Calculated properties

At the r2SCAN meta-GGA level, Ge at the Σ9 (221)[1-10] symmetric tilt grain boundary in fcc Cu (substituting on the most open Cu site, one solute atom per 0.77 nm²) (remark: this method missed its lab check) shows a segregation energy from a substitutional site in bulk Cu (negative if bound) of -0.11 eV.
At the r2SCAN meta-GGA level, interfacial Pt in the Cu(111)/Si3N4(0001) coincidence interface (beta polymorph of Si3N4) (one solute atom per 0.50 nm², matched at 9:1 surface cells, rotated by 0°, Si3N4 strained by -0.3% and -0.3%) (remark: not checked against measurements; an idealized interface, with no sites tried inside the Si3N4) shows a segregation energy from a substitutional site in bulk Cu (negative if bound) (most stable site) of -0.17 eV.
According to r2SCAN meta-GGA, Co at the Cu/TiN coincidence phase boundary with (111) planes facing each other and Ti-terminated TiN (substituting on the most open Cu site, one solute atom per 0.66 nm², matched at 4:3 surface cells, rotated by 30°, TiN strained by -2.4% and -2.4%) (remark: not checked against measurements; an idealized interface, with no sites tried inside the TiN) has a segregation energy from a substitutional site in bulk Cu (negative if bound) of -0.21 eV.
According to r2SCAN meta-GGA, Pd at the Cu(111)/Ta2N(0001) coincidence interface (trigonal Ta2N, Ta-terminated) (substituting on the most compressed Cu site, one solute atom per 0.72 nm², matched at 13:9 surface cells, rotated by 13.9°, Ta2N strained by -1.2% and -1.2%) (remark: not checked against measurements; an idealized interface, with no sites tried inside the Ta2N) has a segregation energy from a substitutional site in bulk Cu (negative if bound) of 0.29 eV.
According to RPBE, Bi at the coincidence interface of Cu(111) with Al-terminated α-Al2O3(0001) (one solute atom per 0.72 nm², matched at 13:4 surface cells, rotated by 13.9°, Al2O3 strained by -4.2% and -4.2%) (remark: not checked against measurements; an idealized interface, with no sites tried inside the Al2O3; the cell's two interfaces act on each other across the thin layer) has a segregation energy from a substitutional site in bulk Cu (negative if bound) (most stable site) of -1.34 eV.
At the DFT (PBEsol) level, Co at the coincidence interface of Cu(111) with bcc Ta(110) (one solute atom per 0.78 nm², matched at 14:10 surface cells, rotated by 10.2°, Ta strained by 3.1% and -2.7%) (remark: not checked against measurements; an idealized interface, with no sites tried inside the Ta) shows a segregation energy from a substitutional site in bulk Cu (negative if bound) (most stable site) of -0.50 eV.
At the DFT (PBEsol) level, Au at the Cu(111)/Ru(0001) coincidence interface (one solute atom per 0.72 nm², matched at 13:12 surface cells, rotated by 16.1°, Ru strained by -2.7% and -2.7%) (remark: not checked against measurements; an idealized interface, with no sites tried inside the Ru) shows a segregation energy from a substitutional site in bulk Cu (negative if bound) (most stable site) of -0.02 eV.
According to r2SCAN+rVV10, S at the coincidence interface between Cu(111) and bilayer graphene (one solute atom per 0.66 nm², matched at 12:13 surface cells, rotated by 16.1°, graphene strained by -1.5% and -1.5%) (remark: not checked against measurements; an idealized interface, with no sites tried inside the graphene) has a segregation energy from a substitutional site in bulk Cu (negative if bound) (most stable site) of -1.52 eV.
According to r2SCAN meta-GGA, Pd at the metal/ceramic-type coincidence boundary joining Cu(111) to the Si-terminated (111) face of 3C-SiC (substituting for Cu 1.0 Å from the interface plane, one solute atom per 0.72 nm², matched at 13:9 surface cells, rotated by 13.9°, SiC strained by -1.4% and -1.4%) (remark: not checked against measurements; an idealized interface, with no sites tried inside the SiC) has a segregation energy from a substitutional site in bulk Cu (negative if bound) of -0.23 eV.
At the r2SCAN meta-GGA level, Pd at the Cu/TaN coincidence phase boundary, (111) plane of Cu against the N-terminated (0001) plane of WC-type TaN (substituting on the most open Cu site, one solute atom per 0.66 nm², matched at 4:3 surface cells, rotated by 30°, TaN strained by -0.6% and -0.6%) (remark: not checked against measurements; an idealized interface, with no sites tried inside the TaN) shows a segregation energy from a substitutional site in bulk Cu (negative if bound) of -0.02 eV.
According to r2SCAN meta-GGA, Al at the coincidence boundary between Cu (111) and hexagonal wurtzite AlN (000-1) terminated by N (substituting for Cu 0.8 Å from the interface plane, one solute atom per 0.72 nm², matched at 13:9 surface cells, rotated by 13.9°, AlN strained by -2.2% and -2.2%) (remark: not checked against measurements; an idealized interface, with no sites tried inside the AlN) has a segregation energy from a substitutional site in bulk Cu (negative if bound) of -0.94 eV.